Calculated properties

HSE06 + one-dimensional multiphonon theory gives the vacancy–niobium complex (V_O–Nb_Hf) in monoclinic HfO₂ (at the O site with 4 Hf neighbors (average distance 2.20 Å), spin moment 1 μB in the -2 charge state and 2 μB in the -3 charge state, with the -3 charge state in a metastable structure) (remark: one charge would lose its carrier to a band; such values missed their lab check badly, and real capture can be far faster) a direct multiphonon electron capture cross-section at 300 K, charge state -2 of 3.6e-21 cm², a direct multiphonon electron capture cross-section at 150 K, charge state -2 of 1.9e-24 cm², a direct multiphonon electron capture cross-section at 450 K, charge state -2 of 9.2e-20 cm², a direct multiphonon electron capture coefficient at 300 K for the defect in charge state -2 of 3.4e-14 cm³/s and an apparent activation energy for thermally activated electron capture, from σn(T) near 300 K, capture at charge -2 of 0.23 eV.